Crystal & Space group & Case & Functional & Remark & Ionization energy [eV] \\
\hline
CdSnSb$_{2}$ & - & (110)-cut slab, thickness ≈ 14 Å & vdW-DF3-opt2 & - & 4.73 \\
CsGeTaS5 & P-1 & (100) surface, 13.2 Å film & SG4 & - & 5.11 \\
ScBi2SbSe6 & Cm & sheet, 2 layers & rVV10 & doubtful & 5.93 \\
SnGe(10$\bar{1}$0) slab & No. 186 & 11.2-Å-thick slab passivated with hydrogen & PBEsol & - & 4.35 \\
In$_{2}$Te$_{3}$(0001) slab & No. 167 & thickness t = 10.0 Å & BLYP & - & 5.19 \\
Sr$_{4}$SbTe$_{2}$Cl(1 0 0) slab & No. 139 & thickness t = 16.3 Å & HSE06 & - & 3.99 \\
TiMnS$_{4}$ & No. 10 & isolated sheet, 1L & r2SCAN+rVV10 & - & 5.92 \\
AlB$_{2}$N$_{3}$ & - & O atom occupying a N lattice site in a sheet, doped with 16.7% oxygen & TASK & doubtful & 4.09 \\